Computed values

formula; case; method; remark; log10 of the site-normalised net rate (s⁻¹) at 150 °C, parallel reactions not considered; log10 of the site-normalised net rate (s⁻¹) at 250 °C, parallel reactions not considered; log10 of the site-normalised net rate (s⁻¹) at 350 °C, parallel reactions not considered; log10 of the site-normalised net rate (s⁻¹) at 450 °C, parallel reactions not considered
amorphous HfO2 with 6.7 OH per nm²; reaction GeCl4 → GeCl3* + Cl*, 1.19 nm² cell, gas at 10 Pa; transition-state theory on optB88-vdW//r2SCAN+rVV10; "r2SCAN+rVV10 missed its lab check on sticking probabilities; a higher saddle may lie on the way; a lower path may exist; one patch of a glass that a learned potential made; the product can fall back, so it assumes a further step that takes 1 s; with estimated vibrations"; 0.6; -2.2; -4.1; -5.4